First-principles data

Formula, Symmetry, Case, Theory, Remark, Result
diamond (C), -, "B at an interstitial site (Bᵢ), defect charge of +1", r2SCAN meta-GGA, -, nearest-neighbor B–C distance 1.32 Å; spring constant for stretching between boron and the closest carbon atom 58.0 eV/Å²; 2nd to 3rd shortest B–C interatomic distance 1.46 Å; B–C stretching force constant for the 2nd to 3rd nearest C atoms 30.2 eV/Å²
3C-SiC, F4̄3m, "B at an interstitial site (Bᵢ), defect charge of +1", HSE06 hybrid DFT, "from a small supercell, whose images affect the defect strongly", d_B–C (3 nearest C) 1.69 Å; longitudinal force constant Φ_L(B–C) for the 3 C atoms nearest to B 6.8 eV/Å²; d_B–Si (3 nearest Si) 1.98 Å; longitudinal force constant Φ_L(B–Si) for the 3 Si atoms nearest to B 10.4 eV/Å²